Simulation summary

Compound & Space group & System & Functional & Remark & Result \\
\hline
bare W(110) slab & - & MoCl5 adsorbed on a full inhibitor layer of 1,2,4-triazole (bound by triazole → C2H3N3*; 2.7 per nm²), less one molecule per cell,, surface cell area 1.48 nm², p = 10 Pa & transition-state theory on rev-vdW-DF2//r2SCAN+rVV10 & not checked against measurements; with estimated vibrations & log10(equilibrium coverage) of the molecularly adsorbed species at 400 °C, as a fraction of sites and with reactions neglected 0.0 \\
elementary step IrF6* + AlCl3* → IrF5* + AlCl3F* on Al/Ir-terminated IrAl(110) & - & - & harmonic transition-state theory on optB88-vdW//rev-vdW-DF2 & the same calculation in rev-vdW-DF2 missed its lab check on barriers; only an estimate, as no saddle converged & log10 of the reverse rate constant in s⁻¹ at 300 °C, per site at unit coverages -14.7 \\
Sn(OtBu)4 adsorbed on bare Cu(111) & - & intact molecule, surface coverage 0.67 nm^-2 & r2SCAN+rVV10 & partly dissociated, with a bond stretched by over 18%; at best metastable, as a reacted form is lower in r2SCAN+rVV10 & Bader charge on the adsorbate (net, positive for electron loss) -0.76 e; Δφ upon adsorption -0.53 eV \\
amorphous In-Ga-Zn oxide (In:Ga:Zn = 10:1:1) & - & In atom (bonded to 6 O; 3.53 Å from the defect) at interstitial H (charge +1; as a hydroxyl; nearest metals In at 2.5 Å, In at 2.6 Å, Zn at 2.8 Å, In at 3.1 Å and Ga at 3.3 Å) & DFT-r2SCAN & such values missed their lab check, which had only other elements; a learned potential made the glass & ¹¹⁵In quadrupole coupling C_Q (eQV_zz/h) -226 MHz; η$_{Q}$ 0.75 \\
Cu segregated to the Σ11 (113)[1-10] symmetric tilt GB in face-centred cubic Rh & - & dopant on Rh site, 1.19 dopant atoms/nm² & LAK + Landauer transport & the same calculation in r2SCAN missed its lab check on pure metals' clean boundaries; may not be converged & solute-induced increase in specific grain boundary resistance 0.036 fΩ m²; RA product 0.222 fΩ m²; electron reflection coefficient R (mean) 34.6 %; areal Landauer conductance 1.556 ×10¹⁵ S/m² \\
S-adsorbed RuAl(110) surface in the CsCl structure, 1 S atom per cell & - & surface area per cell: 101 Å² & DFT-r2SCAN & - & mean interatomic distance of bonded Al–S pairs linking added atoms and substrate 2.40 angstrom; mean interatomic distance of bonded Ru–S pairs linking added atoms and substrate 2.26 angstrom \\
amorphous SiO$_{2}$ surface bearing 4.1 OH per square nanometre & - & etch step (*O)2Si(OH)2 + H2O(g) → (*O)Si(OH)3 + *OH (H2O breaking the Si-O back bond, with a neighbouring group of the surface as the proton's relay), Si site with initial Si–O bond lengths of 1.60, 1.63, 1.64 and 1.64 Å, cell area 1.45 nm² & r2SCAN+rVV10 & one patch of a glass that a learned potential made; one site of one small amorphous model; the surface is metastable, as it has a lower form & bond length of the newly formed Si–O bond in the product state 1.64 angstrom; length of the new O-H bond in the product (shorter of two) 0.96 Å; length of the new O-H bond in the product (longer of two) 0.97 Å \\
Mo & Im-3m & substitutional Hf on the Mo site at the maximum of the generalized stacking fault energy (GSFE) curve for 1/2[11-1] slip on the (112) plane & PBEsol on r2SCAN geometries & not checked against measurements & segregation energy at the site closest to the fault plane (negative = bound) -0.146 eV \\
SiCl overlayer on δ-Ni$_{2}$Si(100) with Ni termination (Miller indices for b < a < c) & - & A = 1.05 nm² & r2SCAN+rVV10//rev-vdW-DF2 & not checked against measurements & mean energy of formation per adspecies at a surface density of 1.0 nm⁻², relative to SiH$_{4}$(g), HCl(g) and H$_{2}$(g) -1.72 eV; mean energy of formation per adspecies at a surface density of 5.7 nm⁻², relative to SiH$_{4}$(g), HCl(g) and H$_{2}$(g) -2.05 eV; mean energy of formation per adspecies at a surface density of 7.6 nm⁻², relative to SiH$_{4}$(g), HCl(g) and H$_{2}$(g) -2.07 eV; mean energy of formation per adspecies at a surface density of 8.6 nm⁻², relative to SiH$_{4}$(g), HCl(g) and H$_{2}$(g) -1.89 eV; mean energy of formation per adspecies at a surface density of 9.6 nm⁻², relative to SiH$_{4}$(g), HCl(g) and H$_{2}$(g) -1.73 eV; mean energy of formation per adspecies at a surface density of 10.5 nm⁻², relative to SiH$_{4}$(g), HCl(g) and H$_{2}$(g) -1.52 eV \\
zinc-blende AlP & F-43m & phosphorus-site antimony (SbP), under the most favourable growth conditions for the dopant, Δμ_Sb = 0 eV and Δμ_P = -0.95 eV relative to the elemental phases & r2SCAN with HSE06 band edges & not checked against measurements & charge-state 0 formation energy (E$_{F}$ at the VB maximum) 0.65 eV; formation energy with the Fermi level at midgap 0.65 eV \\
F⁻ + IF$_{3}$⁺ ion-pair channel of gas-phase IF$_{4}$ under electron impact & - & - & CCSD(T)//ωB97X-D3(BJ) & not checked against measurements & reaction threshold energy from thermochemistry at 0 K 9.58 eV \\
one Ga atom on free-standing monolayer 1H-TaS2 with one Ta vacancy & - & where it lands & rev-vdW-DF2 & - & Bader charge on the Ga atom 0.67 e; Hirshfeld-partitioned spin magnetization on Ga 0.00 Bohr magnetons; spin moment of the whole cell (N↑ − N↓) 0 Bohr magnetons; shortest Ga-S distance 2.37 angstrom \\
amorphous 4:1:1 indium-gallium-zinc oxide & - & O atom (bonded to 4 In at 2.16 to 2.28 Å), no defects, quench #2 & LAK on r2SCAN geometries & such values missed their lab check; a learned potential made the glass & ¹⁷O quadrupolar coupling constant C_Q 2.58 MHz \\
an O vacancy in amorphous In-Ga-Zn oxide (In:Ga:Zn = 2:1:1) & - & mean over samples & HISS + transition-state theory with r2SCAN prefactors & a learned potential made the glass; not checked against measurements & log10 defect diffusivity (cm²/s), 100 °C, E$_{F}$ at conduction band minimum, trapping at q = 0 -21.2; log10 defect diffusivity (cm²/s), 200 °C, E$_{F}$ at conduction band minimum, trapping at q = 0 -17.0; log10 defect diffusivity (cm²/s), 300 °C, E$_{F}$ at conduction band minimum, trapping at q = 0 -14.3; log10 defect diffusivity (cm²/s), 400 °C, E$_{F}$ at conduction band minimum, trapping at q = 0 -12.4 \\
reaction CuCl(OH)(g) + e⁻ → CuCl⁻(g) + OH(g) & - & - & r2SCAN-D4//ωB97X-D3(BJ) & not checked against measurements; the double hybrid and the other functionals disagree & reaction threshold energy from thermochemistry at 0 K 1.48 eV \\
diamond cubic Si & - & V$_{Si}$-mediated Sb$_{Si}$ diffusion, path: the lowest for long-range travel, charge +1 & DFT-r2SCAN & a rival form or path lies close; a doubtful electronic state; it may have changed its form; this method missed its lab check & E$_{m}$(ΔV/V$_{0}$ = +1.5%, hydrostatic strain) 1.007 eV; minimum hopping barrier among orientations at ε = -1% under uniaxial stress σ ∥ [110] 1.080 eV \\